| Compound | System | Theory | Remark | Mo 3d5/2 binding energy (referenced to the Fermi level, calibrated to one measured line) [eV] | Mo 3d5/2 BE shift from the substrate signal [eV] |
|---|---|---|---|---|---|
| clean Mo(110) surface | surface Mo atom (bonded to 10 Mo, and to C of the adsorbate; level with the adsorbate-free surface's top heavy atom) beside the adsorbed product of the step Me* → CH2* + H* (earlier: Me is adsorbed alone), adsorption density 0.89 nm⁻² | RPBE ΔSCF on r²SCAN+rVV10 geometries | the product may have lower forms | 227.79 | -0.10 |